First-principles data

1. trigonal Ba2SrPt [P3m1, #156]: r2SCAN+rVV10 formation enthalpy -0.46 eV/atom
2. Zn3S2Cl2 [C2]: DFT-r2SCAN density ρ 3.57 g/cc, atomisation energy per atom 2.94 eV/atom
3. cubic Li2MgCl4 [Fd-3m, #227]: DFT-r2SCAN V/N 20.5 Å3/atom
4. orthorhombic MgGeN2 [Pna21]: DFT-r2SCAN V/N 11.8 Å3/atom
5. germanium grown at 900 °C under a hydrogen partial pressure of 10^−6 bar with boron and tin concentrations of 10^19.92 and 10^20 cm⁻³ respectively: VASP (PBEsol) (remark: an upper limit) log10 of the compensating charge concentration in cm⁻³ 12
6. bcc Ta: DFT-PBE mean surface energy ⟨γ⟩ 2.42 J/m2, work-function spread across facets 429 meV, averaged surface stress 2.25 N/m
7. tetragonal K3CuO2 [I4/mmm, #139], (100) facet: r2SCAN+rVV10 ionization energy calculated with the slab's functional 2.98 eV, electron affinity (EA) from the exchange-correlation functional used for the slab 1.36 eV
8. tetragonal lead tungstate: DFT-HSE06 calculated direct gap Eg^dir 4.54 eV [lab value: band gap = 3.9 eV (scheelite)]
9. lucabindiite (KAs4O6Cl): optB86b-vdW formation enthalpy -1.45 eV/atom
10. SnMe(NMe2)2(NHiPr), 150 °C: B3LYP-D3(BJ) saddle energies with OrbMol vibrations in transition-state theory and a hole-coating simulation common logarithm of the pressure–time product needed to coat the hole, in Pa·s 1.51, log10 of the fractional coverage θ on the less reactive surface -3.14
11. monoclinic lead metagermanate [P21/c, #14]: DFT-HSE06 calculated direct gap Eg^dir 3.66 eV
12. tetragonal BaLaRh2Si2 [P4mm, #99]: r2SCAN+rVV10 formation enthalpy -0.87 eV/atom